We ran PBEsol + non-self-consistent spin-orbit coupling on rescaled r2SCAN geometries on an unsupported nanowire of diameter 0.87 nm with its axis along [100], made of Ag in Fm-3m (14 atoms per unit cell, T = 300 K, transport along the wire axis) (remark: not checked against measurements) and found that its ballistic conductance at -0.2 eV relative to the Fermi level is 4.22 G₀, its ballistic conductance at -0.1 eV relative to the Fermi level is 5.31 G₀, its ballistic conductance at +0.1 eV relative to the Fermi level is 7.88 G₀ and its ballistic conductance at +0.2 eV relative to the Fermi level is 7.36 G₀.